First-principles data

Crystal, Case, Functional, Remark, Ti-N distance in the transition state (breaking bond) [Å], Magnitude of the transition state's imaginary frequency (rigid slab) [cm-1], Zero-point correction to the forward barrier [eV]
reaction Ti(CH3NCH2)(N(CH3)2)* → Ti(N(CH3)2)* + CH3NCH2* on Al-terminated Al3Ti(110) precovered with 8.6 C per nm², periodic surface cell of 1.4 square nanometres, rev-vdW-DF2, "the layer has a lower arrangement that the search missed; the barrier may be too high, as the path starts above the reactants' lowest state; the surface itself rearranges; may include a further rebuilding of the surface", 2.61, 60, -0.06